First-principles data

vitreous HfSiO<sub>4</sub>, reaction Si-O + HCl → Si-Cl + H-O of one molecule with one Si-O bond, one representative site, d(Si–O) = 1.62 Å, ∠Si–O–Si = 138°, attacked Si bound to 4 O, leaving O to 2 Si / transition-state theory on r2SCAN+rVV10 (remark: not checked against measurements; a learned potential made the glass; other bonds change too; may be several orders of magnitude too high; the search is unsure in glasses with a metal; includes the molecule's move from another atom, where it may react more easily; rough, as the saddle's unstable mode wasn't resolved; the attacked bond doesn't fully break; no tunnelling or back reaction) / log10(k/s⁻¹) at 25 °C, with the molecule already next to the bond: -3.0
H diffusion toward the bulk at the Mo(111) surface, H at 1.9 at./nm², from its strongest binding site up to 2.15 Å under the surface to its strongest 2.15 to 4.3 Å under it, uncorrected for tunneling / RPBE + harmonic transition-state theory on rescaled rev-vdW-DF2 geometries and vibrations (remark: the same calculation in rev-vdW-DF2 missed its lab check) / base-10 logarithm of the rate constant in s⁻¹ at 200 °C: 10.9 / base-10 logarithm of the rate constant in s⁻¹ at 300 °C: 11.3 / base-10 logarithm of the rate constant in s⁻¹ at 400 °C: 11.6
outward diffusion of S at the Rh(100) surface, 1.7 S atoms/nm², from its most stable site 2.15 to 4.3 Å deep to that on the surface / BEEF-vdW + harmonic transition-state theory on rescaled rev-vdW-DF2 geometries and vibrations (remark: not checked against measurements; the saddle leads to a state with a displaced host atom) / base-10 logarithm of the rate constant in s⁻¹ at 200 °C: 11.0 / base-10 logarithm of the rate constant in s⁻¹ at 300 °C: 11.4 / base-10 logarithm of the rate constant in s⁻¹ at 400 °C: 11.6
outward diffusion of C at the TiN(100) surface, 1.4 C atoms/nm², from its most stable site up to 2.15 Å deep to that on the surface / RPBE + harmonic transition-state theory on rescaled rev-vdW-DF2 geometries and vibrations (remark: not checked against measurements; a host atom moved far off its site) / base-10 logarithm of the rate constant in s⁻¹ at 200 °C: 3.6 / base-10 logarithm of the rate constant in s⁻¹ at 300 °C: 5.3 / base-10 logarithm of the rate constant in s⁻¹ at 400 °C: 6.4
diffusion of subsurface N toward the Cu(110) surface, from the preferred subsurface site in the top 2.15 Å to the preferred adsorption site, at 1.8 N atoms per nm² / r2SCAN+rVV10 + harmonic transition-state theory on rescaled rev-vdW-DF2 geometries and vibrations (remark: the same calculation in rev-vdW-DF2 missed its lab check; a host atom moved far off its site) / base-10 logarithm of the rate constant in s⁻¹ at 200 °C: 12.7 / base-10 logarithm of the rate constant in s⁻¹ at 300 °C: 12.8 / base-10 logarithm of the rate constant in s⁻¹ at 400 °C: 12.8
O out-diffusion at the N-terminated ε-TaN(10-11) surface, O overlayer of areal density 4.8 nm⁻² (4 atoms per cell), most weakly held atom rising from its optimal site 2.15 to 4.3 Å beneath the surface to its optimal site no more than 2.15 Å beneath it, remainder left adsorbed / rev-vdW-DF2 + harmonic transition-state theory (remark: not checked against measurements; the saddle leads to a state with a displaced host atom) / base-10 logarithm of the rate constant in s⁻¹ at 200 °C: -20.2 / base-10 logarithm of the rate constant in s⁻¹ at 300 °C: -14.4 / base-10 logarithm of the rate constant in s⁻¹ at 400 °C: -10.3
outward diffusion of N at the Co/Si-terminated CoSi(100) surface, the most weakly bound atom of an adsorbed layer of 5.1 N atoms/nm² (4 per cell), with the others left on the surface, from its most stable site up to 2.15 Å deep to that on the surface / RPBE + harmonic transition-state theory on rescaled rev-vdW-DF2 geometries and vibrations (remark: not checked against measurements; magnetic, but relaxed without spin; the saddle leads to a state with a displaced host atom) / base-10 logarithm of the rate constant in s⁻¹ at 200 °C: 10.9 / base-10 logarithm of the rate constant in s⁻¹ at 300 °C: 11.4 / base-10 logarithm of the rate constant in s⁻¹ at 400 °C: 11.6
inward diffusion of Cl at the Si-terminated C49-TiSi2(021) surface, axes a < c < b, 1.2 Cl atoms/nm², from its most stable site on the surface to that up to 2.37 Å deep / rev-vdW-DF2 + harmonic transition-state theory (remark: not checked against measurements; the real surface would probably be partly covered by its own adatoms; the saddle leads to a state with a displaced host atom) / base-10 logarithm of the rate constant in s⁻¹ at 200 °C: -57.4 / base-10 logarithm of the rate constant in s⁻¹ at 300 °C: -45.2 / base-10 logarithm of the rate constant in s⁻¹ at 400 °C: -36.7
B diffusion toward the bulk at the W(100) surface, 1.2 B/nm², most stable site at depth ≤ 2.15 Å → most stable site at 2.15–4.3 Å depth / BEEF-vdW + harmonic transition-state theory on rescaled rev-vdW-DF2 geometries and vibrations (remark: not checked against measurements; a host atom moved far off its site; a lower route may have been missed) / base-10 logarithm of the rate constant in s⁻¹ at 200 °C: -22.7 / base-10 logarithm of the rate constant in s⁻¹ at 300 °C: -16.5 / base-10 logarithm of the rate constant in s⁻¹ at 400 °C: -12.2
near-surface C diffusion into the Al-terminated Al<sub>3</sub>Ti(110) slab, 1.4 C/nm², most stable site at depth ≤ 2.15 Å → most stable site at 2.15–5 Å depth / BEEF-vdW + harmonic transition-state theory on rescaled rev-vdW-DF2 geometries and vibrations (remark: not checked against measurements; a whole plane shifted sideways, so it may depend on the slab's size) / base-10 logarithm of the rate constant in s⁻¹ at 200 °C: -9.1 / base-10 logarithm of the rate constant in s⁻¹ at 300 °C: -5.2 / base-10 logarithm of the rate constant in s⁻¹ at 400 °C: -2.5